LaRuCo$_2$(11$\bar{2}$0) surface (R3m, #160), 4.1 Å film by r2SCAN => workfunction 3.7 eV
Sc$_3$BiTe$_2$(110) surface (I4/mmm, #139), 5.8 Å film by TM => workfunction 3.7 eV
ordered LaP$_{0.8}$Sb$_{0.2}$(100) surface (C2/m, #12), 12.4 Å film by vdW-DF-cx => workfunction 2.6 eV
Ta$_2$W(001) surface (I4/mmm, #139), 4.9 Å film by WC => workfunction 3.7 eV
TaCo$_6$Si$_6$(10$\bar{1}$1) surface (P6/mmm, #191), 7.3 Å film by r2SCAN+rVV10 => workfunction 5.1 eV
MnCu$_2$Al Heusler alloy(110) surface, 4.1 Å film by HSE06 => workfunction 4.4 eV
In$_2$SbSe(110) surface (P4/mmm, #123), 8.9 Å film by PBEsol (remark: doubtful) => workfunction 4.3 eV
Cu$_2$FeAlO$_4$(11$\bar{2}$0) surface (P$\bar{3}$m1, #164), 7.0 Å film by PBEsol (remark: doubtful) => workfunction 4.3 eV
TaGeTe$_4$ (Cmc2$_1$, #36), free-standing 2D crystal, 1 layer by r2SCAN+D3(BJ) => workfunction 4.5 eV
Ag$_5$Cu(010) surface (Cm, #8), 7.1 Å film by r2SCAN => workfunction 4.1 eV
scandium antimonide(11$\bar{2}$0) surface (P6$_3$/mmc, #194), 10.2 Å film by HSE06 (remark: doubtful: this k-mesh is coarse for a metal) => workfunction 4.3 eV
Nb$_2$IrAl$_3$, (10$\bar{1}$0)-oriented film, about 9 Å thick (on the ordered crystal's own axes), with Co for the outermost Al by HSE06 (remark: doubtful) => workfunction 4.0 eV
MgTi$_2$C(11$\bar{2}$0) surface (P6$_3$/mmc, #194), 7.7 Å film by AM05 => workfunction 2.8 eV
Co$_2$GaGe$_2$(0001) surface (P$\bar{3}$m1, #164), 4.7 Å film by PBEsol => workfunction 4.9 eV
Sr$_2$Ca$_2$Mg(110) surface (I4/mmm, #139), 5.9 Å film by r2SCAN+SOC => workfunction 2.6 eV
BaSrGe$_3$(001) surface (Cmcm, #63), 4.2 Å film by HSE06 => workfunction 2.9 eV
ZrVGe(001) surface (I4/mmm, #139), 21.6 Å film by r2SCAN+rVV10 => workfunction 3.0 eV
Cs2UBr6 (Fm-3m), (111) surface, 19.1 Å film by r2SCAN (remark: doubtful) => workfunction 4.4 eV
MoVS$_4$ (Cm, #8), free-standing 2D crystal, 1 layer by r2SCAN => workfunction 6.1 eV
Pt$_2$NiCu$_3$(100) surface (C2/m, #12), 11.7 Å film by PBEsol => workfunction 4.9 eV
scandium nickel borocarbide(100) surface (I4/mmm, #139), 6.7 Å film by PBEsol => workfunction 4.5 eV
YCuAs2 (I4/mmm), (100) surface, 7.7 Å film by HSE06 => workfunction 4.6 eV
RhIn$_2$(111) surface (Fm$\bar{3}$m, #225), 10.9 Å film by LDA => workfunction 4.4 eV
NbRh, (101)-oriented film, about 11 Å thick, with Zr for the outermost Nb by HSE06 => workfunction 4.1 eV
GdAl$_2$Si$_2$(11$\bar{2}$0) surface (P$\bar{3}$m1, #164), 8.3 Å film by r2SCAN+SOC => workfunction 4.1 eV
Mg$_3$Y$_3$Cu$_2$Ga(10$\bar{1}$0) surface (P$\bar{6}$2m, #189), 6.4 Å film by HSE06 => workfunction 3.0 eV
CrAl(110) surface (Imma, #74), 3.7 Å film by LDA => workfunction 4.2 eV
ordered Ta$_{0.5}$Nb$_{0.5}$W$_{0.5}$Mo$_{0.5}$(110) surface (P4mm, #99), 6.8 Å film by LDA => workfunction 4.9 eV
Ti$_3$Co(100) surface (Imm2, #44), 7.1 Å film by r2SCAN => workfunction 3.6 eV
Ti$_2$Pd$_2$AlSb(110) surface (I$\bar{4}$2d, #122), 6.4 Å film by r2SCAN => workfunction 4.1 eV
Hf$_4$MoPd(101) surface (P4/mmm, #123), 9.4 Å film by LDA => workfunction 3.7 eV
FeCo2 (C2/m), (110) surface, 6.8 Å film by r2SCAN (remark: doubtful: this method may have relaxed the cell to another structure than the given one) => workfunction 4.2 eV